| Compound | Space group | System | Method | Computed band gap E_g [eV] |
|---|---|---|---|---|
| WZrTiS6 | - | ultrathin sheet | PBE | 0.00 |
| In2Ga2As3Sb | R3m | -0.75% uniaxial strain along [0001] | PBEsol | 0.00 |